Compound; Space group; Case; Theory; Remark; Result; experiment
LaB2O4Br; No. 2; -; PBEsol+D3; -; mh* (harmonic average over directions) 1.443 m_e; -
Sb4S3Te3; No. 12; two-dimensional crystal, 2 ML; PBE+D3(BJ); -; cleavage energy Ecl 0.40 J m⁻²; -
W2SSe3; No. 156; Nb substitutional on W (next to 3 S and 3 Se), 1 out of 8; LDA; -; "theoretical widest band gap in the vicinity of the Fermi level 0.700 eV; theoretical ε(lowest unoccupied) − ε(highest occupied) 0.000 eV"; -
TiNiGe2 (titanium nickel germanide); No. 31; -; PBE; -; "D(E) averaged from about 0.2 eV below to about 0.2 eV above EF 0.486 states/eV per atom; VRH shear modulus G 37.00 GPa; modulus of elasticity (Hill average) 99.64 GPa"; -
alpha-quartz silica; No. 152; (0001) surface plane, 7.3 Å thin film; RPBE; -; ionisation energy 8.34 eV; SiO2 (amorphous): ionisation energy 9.4 eV
CaCuP (calcium copper phosphide); No. 194; neutral Ca vacancy, 24 atoms/cell; PBEsol; -; "average outward displacement of the defect's nearest neighbors -0.022 Å; maximum displacement of a host atom from its unrelaxed position 0.074 Å"; -
La-Sn compound La3Sn4; No. 11; Ga substitutional on Sn (next to 7 La and 2 Sn), 1 out of 16; LDA; doubtful: it includes the strain energy of another functional's geometry; energy of substitution 0.53 eV; -
Pd-Ni-Ag compound PdNiAg2; No. 47; -; PET-OMat-S (machine-learned potential); -; lowest optical phonon frequency at Γ (imaginary shown as negative) 81.70 cm^-1; -
SnGe15 (tin germanide); No. 156; Sb substitutional on Ge (site 5 of 15), 1 out of 45; MACE-MPA-0 (machine-learned potential); -; energy of substitution 0.35 eV; -
wurtzite beryllium selenide; No. 186; (11-20) surface plane, 11.0 Å thin film; PBE; -; ionisation energy 6.03 eV; -
r-boron nitride; -; two-dimensional crystal, 1L; TPSS; -; electron affinity (EA) 0.98 eV; BN (cubic, F-43m): electron affinity -0.3 eV
ScAlN2 (scandium aluminum nitride); No. 166; (11-20) surface plane, 4.6 Å thin film; PBE; -; workfunction 3.64 eV; -
ZnCdTe2 (zinc cadmium telluride); No. 26; -; PBEsol; -; excess enthalpy over a mechanical mixture of P63mc CdTe and P63mc ZnTe 6.813 meV/atom; -
ScAl3O6 (scandium aluminum oxide); No. 146; -; MACE-MPA-0+D3(BJ) (machine-learned potential); -; mean atomic volume 9.3 Å3/atom; -
MgZnO2 (magnesium zinc oxide); No. 156; (11-20) surface plane, 4.9 Å thin film; SevenNet-0+D3(BJ) (machine-learned potential); -; specific surface energy 1.46 J m⁻²; -
Ga4In2PSbAs4; No. 6; -; PBE; -; excess enthalpy over a mechanical mixture of Pm In2Ga4PAs5 and Pm In2Ga4PSb5 12.48 meV/atom; -
HfTa2C3; -; (001) film, about 10 Å thick ({110} on the underlying cubic axes), with W for the outermost Ta; WC; -; D(E) averaged from about 0.2 eV below to about 0.2 eV above EF 0.342 states/eV per atom; -
CsCNS; No. 62; B substitutional on C, 25% B doping; PBE; -; "total spin magnetic moment of the cell 1 μB; maximum site-projected spin moment 0.247 μB"; -
SrMg2N2 (strontium magnesium nitride); No. 164; (11-20) surface plane, 5.5 Å thin film; PBE+D3(BJ); -; electron affinity (EA) 2.63 eV; -
In3P2As; P3m1; (11-20) surface, 8.5 Å film; B3LYP; -; theoretical minimum direct band gap 2.069 eV; -
ZrSnC2; P3m1; neutral C vacancy (site 4 of 8), 48-atom cell, from the pure elements; r2SCAN+D3(BJ)-ATM; doubtful: it includes the strain energy of another functional's geometry; E_form 2.35 eV; -
BiSb3Te6; No. 8; two-dimensional crystal, 2 ML; PET-OMAD-S+D3(BJ) (machine-learned potential); -; cleavage energy Ecl 0.79 J m⁻²; -
chalcopyrite CuInSe2; I-42d; (110) surface, 8.2 Å film; PBEsol; -; electron affinity (EA) 4.39 eV; CuInSe2 (chalcopyrite, I-42d): electron affinity 4.58 eV (300 K)
alpha-rubidium tetrafluoroaluminate; No. 127; Cd substitutional on Al, 1 out of 4; PBE; -; "average distance from the dopant site to its 6 nearest neighbors 2.179 Å; volume change per atom 8.269 %"; -
BiSnSbTe4; No. 160; two-dimensional crystal, 2 ML; PBE; -; theoretical band-gap energy 0.44 eV; -
GaAlN2 (gallium aluminum nitride); No. 156; Pb substitutional on Ga, 1 out of 9; PBE; -; "total spin magnetic moment of the cell 0.924 μB; maximum site-projected spin moment 0.168 μB"; -
Hf4ZrTi3S16 (hafnium zirconium titanium sulfide); No. 164; -; PBE+D3(BJ); -; compression modulus 41 GPa; -
Ga2TeSe; -; two-dimensional crystal; r2SCAN+rVV10; doubtful; ionisation energy 5.40 eV; -
BiSb3Se6; No. 8; -; PBE+D3(BJ); -; theoretical band-gap energy 0.00 eV; -
tin dioxide (SnO2); No. 137; -; MACE-MPA-0+D3(BJ) (machine-learned potential); -; highest zone-center phonon frequency of the computed cell 686.4 cm^-1; -
Mg2BiVO6 (magnesium bismuth vanadium oxide); No. 62; neutral antisite Bi on the vanadium sublattice, 40 atoms/cell; HSE06; -; "theoretical widest band gap in the vicinity of the Fermi level 2.616 eV; theoretical ε(lowest unoccupied) − ε(highest occupied) 2.616 eV"; -
InGaAlAs3 (indium gallium aluminum arsenide); -; (010) slab, thickness ≈ 10 Å, indexed as {100} in the underlying tetragonal cell; PBE+D3; -; electron affinity (EA) 4.15 eV; -